Calculated properties

At the B3LYP-D4/C-PCM with no outer waters level, Fe(C₃H₄N₂)₂(H₂O)₄²⁺ (aq) (octahedral, quintet, ligand bound by 2 ring N, protonated at ring N ×2; ligand, in any protonation state: pyrazole) shows a maximum harmonic vibrational wavenumber of 3832 1/cm. According to r²SCAN, the recoil ejection of AlF from the surface of amorphous Al₂O₃ with fluorine, reconstructed (kick along the outward normal to the group AlF as a whole, which has 3 Al-O bonds to the surface and whose Al lies 1.40 Å below the highest atom, 1.11 nm² cell at 0 K) (remark: not checked against measurements; a learned potential made the glass) has a frozen-geometry removal energy E_rem of neutral AlF of 10.83 eV. At the RPBE level, a Pd substitutional (PdFe) in ferrite (Fe) (remark: this method missed its lab check) shows a ΔEf at a hydrostatic volume change ΔV/V0 = -1.5% of 154 meV, a ΔEf at a hydrostatic volume change ΔV/V0 = +1.5% of -150 meV, a change in defect formation energy at -2% biaxial strain in the (110) plane of 244 meV, a change in defect formation energy at +2% biaxial strain in the (110) plane of -215 meV, a formation energy change ΔE_form (uniaxial stress ∥ [100], -1% strain) of 31 meV and a formation energy change ΔE_form (uniaxial stress ∥ [100], +1% strain) of -30 meV. At the transition-state theory on HSE06-D3(BJ)//r2SCAN+rVV10 with a ωB97M-V cluster correction level, the etch step (*N)2(*NH)SiH + H2O(g) → (*N)(*NH)SiH(OH) + *NH (H2O breaking the Si-N back bond (to *N)) on β-Si3N4(0001) with 6.0 Si-H and 6.0 NH per nm² (1.50 nm² cell) (remark: r2SCAN+rVV10 missed its lab check on barriers) shows a log base 10 of the number of barrier crossings per second per open site from the gas at 25 °C and 1 Torr of -17.7, a log base 10 of the number of barrier crossings per second per open site from the gas at 250 °C and 1 Torr of -9.4, a log base 10 of the number of barrier crossings per second per open site from the gas at 600 °C and 1 Torr of -4.8, a log10 of the rate constant in s⁻¹ for reaction from the adsorbed state at 25 °C of -12.8, a log10 of the rate constant in s⁻¹ for reaction from the adsorbed state at 250 °C of -2.3 and a log10 of the rate constant in s⁻¹ for reaction from the adsorbed state at 600 °C of 3.3. At the PBEsol level, the band of the rock of CH3 bonded to Si (mixed with the antisymmetric Si-C stretch of CH3 bonded to Si; the 2nd highest in wavenumber of 3 such; 2 modes per cell) at the reacting site after the step O-H* + SiMe3(NMe2) → O-SiMe3* + HNMe2 on hydroxylated (001) surface of monoclinic ZrO₂ with 7.5 bridging OH groups per nm² (1.1 nm² cell) (remark: not checked against measurements; the product may have lower forms) shows an IR band intensity per simulation cell (electric field along the surface normal) of 11 km/mol. According to r²SCAN, an O atom (bonded to 3 In and 1 Zn at 1.91 to 2.23 Å) in amorphous indium-zinc oxide (5:1 In:Zn) (defect-free, quenched sample 6) (remark: such values missed their lab check; a learned potential made the glass; the sign means little, as η is near 1) has an electric quadrupole coupling constant C_Q of the O-17 nucleus of 0.72 MHz and a ηQ of 0.90. At the r²SCAN level, B diffusion along the coincidence interface of Rh(111) with N-terminated WC-type TaN(0001) (matched at 16:13 surface cells, rotated by 13.9°, TaN strained by 1.5% and 1.5%) (remark: this method missed its lab check; an idealized interface) shows a diffusion barrier of interstitial B along [1̄01] of 1.55 eV and a diffusion barrier of interstitial B along [12̄1] of 1.55 eV. At the DD-PBE0 on HSE06 geometries level, a defect pair of S at the N position and a B-site vacancy (SN–VB) in c-BN (charge -1, spin 1/2, about C3v symmetry, nucleus: N with 4 B at 1.57 Å, 2.87 Å from the atom with the most spin, mean of 3 alike) shows an isotropic hyperfine parameter A_iso of ¹⁴N of 4.03 MHz, a ¹⁴N anisotropic hyperfine constant b (A∥ = a + 2b) of 1.09 MHz, a CQ(¹⁴N) of 0.21 MHz and a Voronoi spin population of the atom of 0.018 electrons. At the r2SCAN with half a core hole level, an O atom (neighbours Ga at 1.84 Å (which has 5 O), In at 2.06 Å (7 O), In at 2.13 Å (6 O)) in amorphous indium-gallium oxide (2:1 In:Ga) (defect-free, quenched sample 2, 1 eV broadening, energy scale calibrated to ZnO's measured peak) (remark: not checked against measurements; a learned potential made the glass) shows an oxygen K-edge photoabsorption cross section at peak 1 of 3 of 0.87 Mb, an O K-edge absorption cross section at the 2nd of 3 peaks of 0.86 Mb and an O K-edge absorption cross section at the 3rd of 3 peaks of 0.92 Mb. According to ωB97M-V/SMD//B3LYP-D4 with no outer waters, Ti(C₅H₇O₂)(H₂O)₄²⁺ (aq) (octahedral, doublet, ligand bound by 2 carbonyl O; ligand, in any protonation state: acetylacetonate) has an intrinsic atomic orbital partial charge on titanium of 1.44 e, an intrinsic atomic orbital charge on the acetylacetonate ligand of -0.27 e, an IAO charge per coordinated H2O (avg.) of 0.21 e, an IAO partial charge of the most positively charged hydrogen atom of 0.447 e and a spin density condensed to the titanium atom of 0.97. According to ωB97X-D3(BJ), the reaction of Ta(CH₃)₃(NH₂)Cl with NH₃ to form Ta(CH₃)₃(NH₂)₂ and HCl in the gas phase has an entropy of activation at 298 K with respect to the free reactants (singlet channel, 1 bar standard state) of -156.4 J/(mol K) and a zero-point energy correction to the activation enthalpy from separated reactants (singlet pathway) of -7.3 kJ/mol. At the LAK with a full core hole on r2SCAN geometries level, an O atom (neighbours Ga at 1.86 Å (which has 4 O), Ga at 1.90 Å (5 O), Ga at 2.04 Å (5 O); 3.81 Å from the defect) at an O vacancy (charge 0; the missing O was bonded to 3 Ga; nearest metals Ga at 1.4 Å, Ga at 1.6 Å, Ga at 2.3 Å, Zn at 3.2 Å and Ga at 3.3 Å) in amorphous gallium-zinc oxide (2:1 Ga:Zn) (1 eV broadening, energy scale calibrated to ZnO's measured peak) (remark: not checked against measurements; a learned potential made the glass) shows an oxygen K-edge photoabsorption cross section at peak 1 of 3 of 1.10 Mb, an O K-edge absorption cross section at the 2nd of 3 peaks of 0.68 Mb and an O K-edge absorption cross section at the 3rd of 3 peaks of 0.36 Mb.